Simulation summary

When VCrPt6 (P4/mmm) (+1.5% biaxial strain in the (001) plane, other dimensions held) is calculated with BEEF-vdW, the net moment is 0.5 μB per atom. When NbAu6Ni (P4/mmm) is calculated with WC (remark: doubtful: a missing or small moment may come from starting with too little spin, or none), the net moment is 0.0 μB per atom. Measurements on unstrained Co2MnGe (Fm-3m) find a saturation moment per atom of 1.27 μB (magnetisation measurement). We ran rVV10 on Heusler Co2MnGe (-1% biaxial strain in the (111) plane) and found that its net moment is 1.3 μB per atom. When TiAu2Ga (P4/mmm) is calculated with LDA (VWN), the net moment is 0.0 μB per atom. We ran v2-sregTM on tetragonal Ni2PtCoFe2 (P4mm) and found that its net moment is 1.5 μB per atom. When rhombohedral NiCO3 (nickelous carbonate) (R-3c) is calculated with LDA+U (remark: not the ground state), the net moment is 0.4 μB per atom. When NiRhF6 (P-31c) is calculated with HSE06, the net moment is 0.4 μB per atom. We ran HSE06 on HfTaNb2Ni4Si8 (I4mm) (spins ferromagnetic) and found that its net moment is 0.2 μB per atom. When KTlInTiCl6 (R3) (+1% biaxial strain in the (11-20) plane) is calculated with r2SCAN, the net moment is 0.1 μB per atom. We ran r2SCAN on tetragonal Ni4Rh (I4/mmm) (+1% biaxial strain in the (001) plane) and found that its net moment is 0.8 μB per atom. We ran HSE06 on hexagonal FeS (iron monosulfide) (P-6m2) (at 6 GPa) (remark: not the ground state) and found that its net moment is 1.9 μB per atom. When W2CrTe4Se2 (P3m1) (spins ferromagnetic) is calculated with r²SCAN+rVV10, the net moment is 0.2 μB per atom. As measured, Ni3Co (Fm-3m) has a saturation moment per atom of 0.9 μB (extrapolated to 0 K and infinite field, magnetic induction). We ran r²SCAN-L on tetragonal Ni3Co (I4/mmm) and found that its net moment is 0.9 μB per atom. When tetragonal Ga2NdSb (P4/mmm) is calculated with r²SCAN+SOC, the net moment is 0.8 μB per atom. We ran TM on Ti2Co3Al (P4/mmm) (-2.25% biaxial strain in the (001) plane) (remark: doubtful) and found that its net moment is 0.3 μB per atom. We ran v2-sregTM on monoclinic Ni7Pt2Co2 (C2/m) and found that its net moment is 0.8 μB per atom. We ran PBEsol+SOC on tetragonal HgCoTi4 (P4/mmm) (remark: doubtful: the run may have ended in a false, metastable or unconverged electronic or spin state) and found that its net moment is 0.0 μB per atom. When orthorhombic AgNpCsS3 (Cmcm) (+2.4% biaxial strain in the (001) plane) is calculated with PBEsol, the net moment is 0.5 μB per atom. We ran HSE06+D3(BJ) on triclinic C12H12Cl4CuN2 (P-1) and found that its net moment is 0.0 μB per atom. When monoclinic C16H28CuN2O2 (C2/c) (-2.25% biaxial strain in the (100) plane, other dimensions held) is calculated with HSE06+D3, the net moment is 0.0 μB per atom. We ran r2SCAN on trigonal TiLiTl2Cl6 (P-3m1) and found that its net moment is 0.1 μB per atom. We ran HSE06 on monoclinic RbH3Cu2S2O10 (C2/m) (on the lattice of KH3Cu2S2O10) and found that its net moment is 0.1 μB per atom. We ran AM05 on hexagonal Co2Cu3Mo (P-6m2) and found that its net moment is 0.6 μB per atom. When trigonal Ni2Pt7 (P-31m) (spins alternating (0001) planes) is calculated with r2SCAN, the net moment is 0.0 μB per atom. When tetragonal Al8Fe4La (I4/mmm) (at 5 GPa) is calculated with HSE06, the net moment is 0.8 μB per atom. We ran HSE12s on rhombohedral Ir2MnMg (R-3m) and found that its net moment is 0.0 μB per atom. We ran HSE06 on rhombohedral CrP2Se6 (R3) and found that its net moment is 0.2 μB per atom. When unstrained Fe0.7Ni0.3 (alloy) is measured, the saturation moment per atom is 2.272 μB (2 K, mean moment, mainly bcc with minor fcc before annealing). When monoclinic Ni3Fe7 (C2/m) (+2% uniaxial strain along [001]) is calculated with PBEsol, the net moment is 1.8 μB per atom. When NbMoTi2O8 (C222) (-1.5% biaxial strain in the (001) plane) is calculated with r2SCAN, the net moment is 0.2 μB per atom. When rhombohedral Pb2GaNiO6 (R3) is calculated with TM, the net moment is 0.2 μB per atom. We ran HSE12s on ZrMn6GaSn5 (P-6m2) (on the lattice of ZrMn6GaPb5) and found that its net moment is 1.9 μB per atom. When Mn2Fe3Pt3 (R-3m) is calculated with r2SCAN (remark: not the ground state), the net moment is 2.2 μB per atom.